| Crystal | Space group | System | Theory | Remark | Result |
|---|---|---|---|---|---|
| gas-phase dissociative ionization e⁻ + Te(iPr)F → Te(iPr) + F⁺ + 2 e⁻ | - | - | r²SCAN-D4//ωB97X-D3(BJ) | not checked against measurements; a structure keeps a stray imaginary mode | 0 K thermochemical threshold energy 21.10 eV |
| the reaction Hf(NH2)* → Hf* + NH2* on Hf/N-terminated HfN(100) | - | - | RPBE//rev-vdW-DF2 | this method puts whole depositions too far uphill; the program warned about an electronic state | reaction energy for separately adsorbed reactants and products 1.02 eV |
| B2 CuY | - | r2SCAN lattice parameters and atomic positions | r²SCAN + Boltzmann transport with a constant mean free path | this method missed its lab check | apparent carrier density 1/(e·abs(⟨RH⟩)) at 295 K 5.27 ×10²² cm⁻³; μH(295 K) per nm of mean free path 1.05 cm²/Vs |
| one Na atom on free-standing monolayer h-BN with a four-atom hole (one B and its three neighbours) | - | - | rev-vdW-DF2 on r²SCAN+rVV10 geometries | the same calculation in r2SCAN+rVV10 missed its lab check | binding energy at the most stable site, relative to the free atom (positive = bound) 0.51 eV; transition-state energy for penetration relative to the free atom 0.04 eV; lowest-energy-site energy with respect to an adatom on the pristine monolayer -0.36 eV; relative energy of the pass-through transition state (zero: adatom on pristine sheet) 0.19 eV |
| ZB Ga0.75Sc0.25N containing 4.17% yttrium (cation basis) | - | unstressed, disorder represented by a single Ga34Sc12Y2N48 quasirandom cell | PBEsol | not checked against measurements | a lattice parameter 4.616 Å |
| bare W(110) surface | - | full inhibitor layer of butyltrihydroxysilane (bound by Si(nBu)(OH)3 → SiC4H11O3* + ½ H2), lateral cell area 1.48 nm², 5.4 molecules per square nanometre | RPBE//r²SCAN+rVV10 | r2SCAN+rVV10 missed its lab check on layers' densities and losses; its electronic state is in doubt | mean reaction energy per molecule -0.20 eV; adsorption reaction energy of the weakest-bound molecule in the layer (negative = exothermic) 1.26 eV |
| amorphous InGaZnO_x (In/Ga/Zn molar ratio 4/2/3) | - | O atom (bonded to 3 In and 1 Zn; 2.77 Å from the defect) at interstitial H (charge -1; as H on metal; nearest metals In at 1.9 Å, In at 1.9 Å, Zn at 3.5 Å, Zn at 3.5 Å and In at 3.6 Å) | r2SCAN | not checked against measurements; a learned potential made the glass; usually not the lowest form at this charge; includes a lasting rearrangement of the glass; without the cell's charged background, about 0.2 eV higher per unit of positive charge; with the core hole its sign may differ | O 1s binding energy shift in the initial-state approximation, relative to the O mean in the pristine film -0.38 eV; initial-state O 1s core-level shift (CLS) from the same atom's binding energy in the pristine structure -0.05 eV |
| stepped 4H-SiC(000-1) surface with bilayer steps, H-terminated except at the reaction site | - | reaction CH3Cl(g) → CH3* + Cl* (dissociative adsorption; CH3 goes to the C atom and Cl to the Si atom) at an atom of a step's edge and a top atom bonded to it (bare Si and bare C), in-plane supercell area 2.62 nm² | RPBE//r²SCAN+rVV10 | r2SCAN+rVV10 missed its lab check on barriers | activation barrier relative to the adsorbed state 0.82 eV; ETS relative to separated reactants 0.90 eV; backward reaction barrier 3.93 eV; overall energy barrier (largest rise from any state to a later one) 0.90 eV |
| gas-phase dissociation TMDSO → CH3SiH(O)CH3 + SiHMe2 | - | parent molecule: 1,1,3,3-tetramethyldisiloxane | r²SCAN-D4//ωB97X-D3(BJ) | not checked against measurements | bond strength (BDE, 0 K) 5.43 eV |
| In/Al(111) (single adatom) | - | before reaction with the surface | r²SCAN+rVV10 | this method missed its lab check | adsorption energy relative to the isolated gas-phase atom (positive = exothermic) 2.41 eV |
| Al(CH3)2ClF on Al-terminated RuAl(100) | - | - | RPBE//rev-vdW-DF2 | the same calculation in rev-vdW-DF2 missed its lab check | formation energy relative to Al(s), CH4(g), HCl(g), HF(g) and H2(g) -2.88 eV |
| gas-phase dissociative ionization e⁻ + SiH(NsBu2) → SiH⁺ + NsBu2 + 2 e⁻ | - | - | r²SCAN-D4//ωB97X-D3(BJ) | not checked against measurements | 0 K thermochemical threshold energy 11.94 eV |
| the gas-phase dissociation Ta(vinyl)F4 → Ta(vinyl)F3 + F | - | - | r²SCAN-D4//ωB97X-D3(BJ) | not checked against measurements | bond strength (BDE, 0 K) 6.15 eV |
| gaseous SiHF2I | - | name: difluoroiodosilane | r²SCAN-D4//ωB97X-D3(BJ) | this method's mean absolute error is over its lab check's limit | vertical ionization potential 10.38 eV |
| the gas-phase reaction Mo(MeCp)(CO)(NO) + cyclo[NHSiH2NHSiH2] → MoH(cyclo[NSiH2NHSiH2])(MeCp)(CO)(NO) | - | second reactant: a molecular model of a silazane ring of two Si; surface modeled: silicon nitride | ωB97X-D3(BJ) | - | Hirshfeld charge of Mo in the first reactant 0.43 e |
| the gas-phase reaction ZnCl(OH) → Zn(OH) + Cl | - | - | ωB97M(2)//PBE0-D3(BJ) | - | bond dissociation enthalpy at 298 K 435.8 kJ/mol |
| gaseous OsH4 | - | name: osmium tetrahydride | ωB97X-D3(BJ) | - | centre-to-ligand Os–H distance 1.587 Å; minimum H-Os-H angle 109 °; widest angle at osmium between two Os–H bonds 110 ° |
| AuLaSb2 | P4/nmm | r2SCAN lattice parameters and atomic positions | PBEsol | without dispersion, so weakly bound layers or chains may lie too far apart | (ρ₀λ)_a, constant mean free path 17.5 ×10⁻¹⁶ Ω m²; (ρ₀λ)_c, constant mean free path 104 ×10⁻¹⁶ Ω m²; ρλ product (constant mean free path, from the direction-averaged conductivity) 24.3 ×10⁻¹⁶ Ω m² |
| Ca and Hf co-doped wurtzite AlN (4.17% and 4.17% of cation sites, respectively) | - | zero stress, one Al44Ca2Hf2N48 special quasirandom structure (SQS), single-domain | PBEsol | not checked against measurements | C11 341 GPa; C12 137 GPa; C13 114 GPa; C33 300 GPa; C44 102 GPa |
| interstitial C at the asymmetric 22° grain boundary (10 -9 -1 7)/(5 -11 6 7) in hcp Ru | - | site ranked 1 of 101 from the most stable by a learned potential, 0.84 solute atoms per nm² | LAK + Landauer transport | the same calculation in r2SCAN missed its lab check on pure metals' clean boundaries; the solute changed the boundary's structure; may depend on the cell's size; may not be converged | change in specific resistance relative to the clean grain boundary -0.024 fΩ m²; area-normalized resistance 0.640 fΩ m²; average electron reflection coefficient, incident from the (10 -9 -1 7) grain 49.9 %; average electron reflection coefficient, incident from the (5 -11 6 7) grain 51.0 %; areal Landauer conductance 0.7887 ×10¹⁵ S/m² |
| TiSi2O6 with an amorphous structure | - | one H2 molecule | transition-state theory on r²SCAN on r²SCAN+rVV10 geometries | not checked against measurements; a learned potential made the glass; uncertain by an order of magnitude or more; a real film may be far more permeable | log10 permeability in mol/(m s Pa) at 25 °C (dilute-gas limit, median of 5 cells) -21.9; log10 permeability in mol/(m s Pa) at 200 °C (dilute-gas limit, median of 5 cells) -18.6; log10 permeability in mol/(m s Pa) at 400 °C (dilute-gas limit, median of 5 cells) -16.9; log10 permeability in mol/(m s Pa) at 900 °C (dilute-gas limit, median of 5 cells) -15.1 |
| a-HfO2 with an OH site density of 6.7 sites/nm² | - | reaction O-H* + Ru(EtCp)(dmpd) → O-Ru(dmpd)* + EtCpH (Ru(EtCp)(dmpd) = (2,4-dimethylpentadienyl)(ethylcyclopentadienyl)ruthenium), lateral cell area 1.19 nm², under 10 Pa of gas | transition-state theory on ωB97M-V//r²SCAN+rVV10 | r2SCAN+rVV10 missed its lab check on sticking probabilities; crowded by its periodic images; one patch of a glass that a learned potential made; with estimated vibrations | log10(k/s⁻¹) from the adsorbed state at 250 °C -11.9 |
| the gas-phase reaction SiH3Br → SiH3 + Br | - | - | CCSD(T)//PBE0-D3(BJ) | - | bond dissociation enthalpy at 298 K 381.0 kJ/mol |
| gas-phase reaction TaF4(hmds) → TaF4 + hmds | - | hmds: bis(trimethylsilyl)amido | PBE0-D3(BJ) | - | R(Ta-N_LG) in the reactant, LG = leaving group 1.916 Å; total Wiberg-Mayer bond index to the leaving ligand 1.18; relaxed force constant of the breaking bond 412 N/m; atoms-in-molecules (AIM) charge on the leaving ligand in the reactant -0.36 e; electronic dissociation energy to unrelaxed fragments 525 kJ/mol |
| gaseous chlorodiethylaluminium (AlEt2Cl) | - | Al atom (bonded to 2 C and Cl), isolated molecular species | r²SCAN+rVV10 | - | length of the Al–C bond 1.95 Å; length of the Al–Cl bond 2.11 Å |
| ZnInGaO4 | R3m | Na on Zn's site, ordered model, charge -1, no free-carrier scattering, 1e20 defects/cm³, averaged over directions | PBEsol (partly with r²SCAN force constants) + T-matrix and Boltzmann transport | the same calculation in r2SCAN missed its lab check on dopants that give free carriers; the defect's scattering is probably a little low; the change in the bonds probably reaches beyond the atoms calculated; the real, disordered material conducts heat much less well; probably a little high, from the phonon mesh | decrease in the lattice contribution to the thermal conductivity at room temperature 7.7 %; additional thermal resistivity at room temperature 3.6 m K/kW |
| a free-standing (011) film of 4 cation layers cut from polar orthorhombic (Pca21) Hf0.5Zr0.5O2 | - | polar axis c, Hf and Zr in alternate planes, 1×2 cell, with 1 × (O²⁻ added on the positive face and O²⁻ taken off on the negative face) per 75 Å² cell, faces named by its polarization as cut | r²SCAN+rVV10 | not checked against measurements; the film left that phase as it relaxed, and what it became depends on the search | average metal–oxygen bond distance for O bonded to 2 cations at the negatively poled surface 2.03 Å; mean Bader charge on O atoms coordinated to 2 cations on the negatively poled surface -1.31 e; average metal–oxygen bond distance for O bonded to 3 cations at the negatively poled surface 2.12 Å; mean Bader charge on O atoms coordinated to 3 cations on the negatively poled surface -1.31 e |
| bare AlN(10-10) | - | etch step CH3Cl(g) → CH3 (on 1 Al and 1 N) + Cl (on 1 Al) (CH3Cl breaking its C-Cl bond), 0.93 nm² cell | r²SCAN+rVV10 | - | zero-point vibrational energy (ZPVE) correction to the barrier height from the adsorbed state -0.04 eV; ΔE_ZPE of the transition state vs. separated reactants -0.01 eV; ΔZPE_ads (before reaction) 0.03 eV; zero-point vibrational energy (ZPVE) contribution to the reaction energy from isolated reactants to product 0.03 eV |
| gaseous pyrrolidine | - | C atom (bonded to 2 H and 2 C; one of 2 alike), isolated molecular species | HSE06 ΔSCF on r²SCAN+rVV10 geometries | - | C 1s BE (vs. E_vac, one-point calibration to experiment) 290.49 eV; C 1s core-level shift with respect to C bound to 4 H atoms in gaseous CH4 -0.35 eV |
| wurtzite GaN | P63mc | Fe on Ga's site, in its lowest form at each charge | DD-r²SCAN | not checked against measurements | relaxation volume for q = -1, EF at the VBM 3.2 Å3; trace of the relaxation volume tensor for q = -1, EF at the CBM -2.8 Å3; strain derivative of the defect formation energy, dE_f/dε, for biaxial tension in the (001) plane, q = -1, EF at the VBM -40 meV/%; rate of change of the formation energy with uniaxial-stress tensile strain along [100], q = -1, Fermi energy at the valence band edge, lowest value over orientations -18 meV/%; maximum strain derivative of the defect formation energy over orientations, uniaxial tension along [100], charge state -1, Fermi level at the VBM -5 meV/% |
| AlH2I* → AlH2* + I* on Al/Ir-terminated IrAl(110) | - | - | harmonic transition-state theory on optB88-vdW//rev-vdW-DF2 | the same calculation in rev-vdW-DF2 missed its lab check on barriers; a bond is so stretched that an adsorbate may be little more than its pieces; the barrier may be far too high, as the path may not begin at the reactant's lowest pose; the saddle is mainly another motion than the bond's breaking | base-10 logarithm of the forward reaction rate constant in s⁻¹ at 200 °C 6.3; base-10 logarithm of the forward reaction rate constant in s⁻¹ at 300 °C 7.4; base-10 logarithm of the forward reaction rate constant in s⁻¹ at 400 °C 8.1; log10 of the reverse reaction rate per site in s⁻¹ at unit coverages and 300 °C 7.3 |
| the gas-phase dissociation BH(PH3) → B(PH3) + H | - | - | r²SCAN-D4//ωB97X-D3(BJ) | not checked against measurements; a ground state's spin is unsure | bond strength (BDE, 0 K) 4.14 eV |